Computed values

Crystal & System & Method & Remark & Result \\
\hline
a shorted capacitor of wurtzite GaN (0001) between SrO-ended SrVO3(001) electrodes & 8 cation planes thick, cubic perovskite SrVO3 strained to fit the film, abrupt single-domain model & r2SCAN+rVV10 & not checked against measurements; an electrode reconstructed & mid-film ε⊥ (vs. bulk clamped to the film's in-plane lattice) -0.4 % \\
short-circuited Ir/PbZr0.5Ti0.5O3/Ir heterostructure (tetragonal P4mm film, all layers (001)-oriented) & 17 cation layers thick, (Zr,Ti)O2-terminated, ordered alloy, fcc Ir electrodes strained to the film, abrupt single-domain model & r2SCAN+rVV10 & not checked against measurements & mid-film ε⊥ (vs. bulk clamped to the film's in-plane lattice) -0.7 %; mean cation–anion relative polar displacement along the plane normal in the bulk 0.42 angstrom \\
shorted ferroelectric capacitor with P4mm PbTiO3(001) meeting the terminal Ru plane of RuAl(001) at both interfaces & TiO2-terminated bottom, PbO-terminated top, 16 cation monolayers, CsCl-prototype RuAl electrodes strained to match the film, abrupt single-domain supercell, polarization pointing toward the bottom electrode & r2SCAN+rVV10 & not checked against measurements; the electrode is strained by up to 8.0% & mid-film ε⊥ (vs. bulk clamped to the film's in-plane lattice) -1.1 % \\